Calculated properties

Task: estimate the r2SCAN+rVV10 result for the (110) surface of Ir3InAl2 (P4/mmm, No. 123) (film thickness 8.4 Å) (remark: doubtful: it includes the strain energy of another functional's geometry).
Answer: γ_surf 2.3 J/m^2

Q: What does DFT (r2SCAN) give for ordered In0.6Al0.4P (C2/m, No. 12) (remark: without LO-TO splitting)?
A: The highest Γ-point phonon frequency is 288 1/cm.